With r2SCAN, we obtain for Dy2Ru2Be (#71) a modulus of rigidity (G) of 38 GPa and a tensile modulus of 102 GPa.
Calculations on SrGa2B2O7 (#63) with r²SCAN+rVV10 yield a calculated Eg of 4.84 eV.
As measured, CdAs2 (I4122) has a band gap of 1.0 eV (298 K). Calculations on CdAs2 (#98) with HSE06+D3 yield a calculated Eg of 0.93 eV.
Calculations on the (101) PrIn2Bi surface (#123) with r2SCAN yield a surface formation energy of 0.61 J/m².
With the study of doping limits (r²SCAN, against HSE06's band edges), we obtain for La3NS3 (#62) an E_CBM − E_pin for n-type doping of -0.78 eV, a p-type doping limit relative to the valence band maximum of 1.38 eV and a minimum of the electron and hole doping limits of -0.78 eV.
Calculations on the (100) surface of CaYPt4Si4 (P4mm) with the study of a molecule's splitting in DFT (r²SCAN, on a path from the gas that only a learned potential relaxed) (remark: on the YPt2Si2 side of (100)) yield a r2SCAN activation energy for H2S dissociation from the gas phase of 0.00 eV.
With r²SCAN0, we obtain for Sr8Zr7RuO24 (#2) a volumetric mass density of 5.62 g/cm³ and an energy relative to competing phases of -2 meV atom⁻¹.
With r2SCAN, we obtain for Lu3Ge4 (#63) a volumetric mass density of 9.37 g/cm³, an energy relative to competing phases of -13 meV atom⁻¹, an energy of cohesion of 4.84 eV per atom and a DOS at the Fermi level of 0.25 per eV per atom.